DFT results

Formula; Case; Method; Remark; Result
orthorhombic antipolar ZrO2 (space group No. 61, Pbca) containing magnesium on 3.12% and niobium on 6.25% of its cation sites; stress-free, one quasi-random Zr29Nb2MgO64 cell; r²SCAN+rVV10; -; "average AIM (Bader) charge of Nb 2.88 e; average AIM (Bader) charge of Zr 2.69 e; average AIM (Bader) charge of Mg 1.78 e; average AIM (Bader) charge of O -1.34 e"
P42/nmc tetragonal Hf0.5Zr0.5O2 containing 6.25% magnesium and 12.5% niobium on the metal sites; stress-free, one quasi-random Hf13Zr13Nb4Mg2O64 cell; r²SCAN+rVV10; the tetragonal cell is distorted, and is tetragonal only on average; "average AIM (Bader) charge of Nb 2.87 e; average AIM (Bader) charge of Hf 2.74 e; average AIM (Bader) charge of Zr 2.69 e; average AIM (Bader) charge of Mg 1.77 e; average AIM (Bader) charge of O -1.34 e"